Computed values

RbCuScSe3 [Cmcm] was studied in r2SCAN+rVV10, where its real permittivity ε′ at 633 nm equals 4.2 and its imaginary dielectric function ε_2(633 nm) equals 1.2.
Within r2SCAN, Ta7Fe6B8 [P6/m] is found to have a shortest B–B distance of 1.84 Å, a distance between the nearest iron and boron atoms of 2.17 Å and a distance between the nearest tantalum and boron atoms of 2.38 Å.
MgZr2C [P63/mmc] was studied in r2SCAN, where its formation enthalpy equals -0.53 eV/atom.
NaCuZrSe3 [Pnma] was studied in r2SCAN, where its E_hull equals 0.0 meV/atom, its cohesive energy (E_coh) equals 4.29 eV/atom and its crystallographic density D_x equals 5.10 g/cm^3.
Mg3Ni7B2 [R-3m] was studied in r2SCAN, where its Im ε_inter at ħω = 0.5 eV equals 81, its Im ε_inter at ħω = 0.75 eV equals 73, its Im ε_inter at ħω = 1 eV equals 60, its Im ε_inter at ħω = 1.25 eV equals 34, its Im ε_inter at ħω = 1.5 eV equals 29 and its Im ε_inter at ħω = 2 eV equals 16.
Within r2SCAN, HfCrAl5 [P4/mmm] is found to have a Hf 5d projected DOS at the Fermi level (states/eV per Hf atom) of 0.61, a Cr 3d projected DOS at the Fermi level (states/eV per Cr atom) of 0.71 and an Al 3p projected DOS at the Fermi level (states/eV per Al atom) of 0.20.
NaYAs2O7 [C2] was studied in r2SCAN, where its formation enthalpy equals -2.15 eV/atom.
Within r2SCAN+rVV10, ordered Cs1.5Rb0.5NpTe3 [C2/m] is found to have a magnitude of m_s(Np) with SOC of 3.09 μ_B.
Na2PtTe2 [Cmc21] was studied in r2SCAN+rVV10 shifted to the HSE06 gap, where its zero-frequency electronic refractive index equals 2.87, its electronic contribution to the dielectric constant equals 8.22, its refractive index n (λ = 589 nm) equals 3.77, its long-wavelength birefringence equals 0.741, its 589 nm birefringence equals 1.391 and its direct absorption edge (α = 1 μm⁻¹) equals 2.06 eV.
Y2RuGeSi [C2/m] was studied in r2SCAN, where its Y 4d orbital occupancy per atom equals 2.1, its E_F-referenced center of mass of the occupied Y 4d partial DOS equals -2.32 eV, its Ru 4d orbital occupancy per atom equals 7.5, its E_F-referenced center of mass of the occupied Ru 4d partial DOS equals -2.46 eV, its Ge 4s orbital occupancy per atom equals 1.3 and its E_F-referenced center of mass of the occupied Ge 4s partial DOS equals -8.73 eV.
SrMg2InGe [I4mm] was studied in r2SCAN, where its formation enthalpy equals -0.47 eV/atom.
ScCuZn2 [Cmcm] was studied in r2SCAN, where its Im ε_inter at ħω = 0.5 eV equals 70, its Im ε_inter at ħω = 0.75 eV equals 52, its Im ε_inter at ħω = 1 eV equals 35, its Im ε_inter at ħω = 1.25 eV equals 23, its Im ε_inter at ħω = 1.5 eV equals 23 and its Im ε_inter at ħω = 2 eV equals 22.
Y3NiGe3 [C2/m] was studied in r2SCAN, where its unscreened Drude ħω_p equals 2.38 eV, its minimum Drude plasma frequency over polarization directions equals 2.24 eV, its lowest plasmon energy equals 15.26 eV, its α_s (opaque sample) equals 52 %, its visible light transmission (VLT) through a 10 nm film equals 32 % and its spectral extent of optical hyperbolicity equals 0.00 eV.
Within r2SCAN, WPt8Zn2 [C2/m] is found to have an Im ε_inter at ħω = 0.5 eV of 109, an Im ε_inter at ħω = 0.75 eV of 61, an Im ε_inter at ħω = 1 eV of 46, an Im ε_inter at ħω = 1.25 eV of 38, an Im ε_inter at ħω = 1.5 eV of 37 and an Im ε_inter at ħω = 2 eV of 40.
Within r2SCAN, KBrF6 [R-3m] is found to have a K/G of 2.21, a longitudinal sound velocity of 3.23 km s⁻¹, a shear sound velocity of 1.72 km s⁻¹, an average sound velocity of 1.92 km s⁻¹, a Debye temperature θ_D of 231 K and a minimal lattice thermal conductivity (k_min) of 0.61 W m-1 K-1.
Within r2SCAN, RbCuH2 [Fd-3m] is found to have an electron effective mass for density of states calculations of 0.25 mₑ, a N_C (300 K) of 3.1e+18 per cm³, an energy distance from the lowest conduction band to the next of 1.35 eV, a valence-band hole effective mass of 2.0 mₑ, a hole density-of-states effective mass of 3.6 mₑ and an effective DOS N_v (T = 300 K) of 1.7e+20 per cm³.